Formula, Case, Theory, Remark, Shortest bond length Ni-Al [Å], Longest bond length Ni-Al [Å], Shortest bond length Ni-Ni [Å], Longest bond length Ni-Ni [Å], Bond length Ni-C (to the adsorbate) [Å]
bare NiAl(110), "surface Ni atom (bonded to 6 Al and 4 Ni, and to C of the adsorbate; level with the adsorbate-free surface's top heavy atom; one of 2 alike) beside intact adsorbed Cr(CO)6, coverage 1.08 per nm²", r²SCAN+rVV10, "at best metastable, as a reacted form is lower", 2.49, 2.57, 2.88, 2.93, 1.82